Formula, Symmetry, System, Method, Remark, Result
α-cristobalite SiO2(101) with 4.9 single silanols per nm², -, "surface O atom (bonded to H and Si, and to In of the adsorbate; donating an H bond to O; 0.1 Å below the adsorbate-free surface's top heavy atom) beside the adsorbed product of the step O-H* + InMe3 → O-InMe2* + CH4, coverage 0.61 per nm²", r2SCAN+rVV10, the product may have lower forms, O–H bond length 0.97 Å; O–Si bond length 1.66 Å; surface–adsorbate O–In bond length 2.41 Å; H···acceptor distance of the hydrogen bond donated to O 2.20 Å
interstitial H in amorphous InGaZnO4 of low density (5.53 g/cm³), -, "168-atom sample no. 4, Fermi level at the conduction band minimum, against ½H2", HISS, a learned potential made the glass; not checked against measurements, "defect formation energy at the lowest-energy site (q = -1, only the hydride counted for q = -1) 0.08 eV"
monoclinic HfO2, P21/c, "O_i–O_i complex, charge +1, spin 1/2, about C1 symmetry, nucleus: O with 1 O at 1.37 Å and 3 Hf at 2.18 to 2.35 Å, 1.37 Å from the atom with the most spin", HSE, -, Np↑ − Np↓ in the atom's PAW sphere 0.106 electrons
Ru(hfac)2(CO)2 adsorbed on Ru(0001), -, hfac: hexafluoroacetylacetonate, rev-vdW-DF2, this method missed its lab check on binding energies, "adsorption Gibbs free energy ΔG_ads(T, p) at T = 200 °C and p = 10 Pa, harmonic approximation -1.75 eV; adsorption Gibbs free energy ΔG_ads(T, p) at T = 300 °C and p = 10 Pa, harmonic approximation -1.40 eV; adsorption Gibbs free energy ΔG_ads(T, p) at T = 400 °C and p = 10 Pa, harmonic approximation -1.05 eV"